NiFe₂Se₄ [C2/m] | PBEsol | electronic density of states near the Fermi level (within about 0.2 eV): 0.781 states/eV per atom | spin polarization near the Fermi level: 5.91 % | largest local spin magnetic moment μ_spin: 0.706 μ_B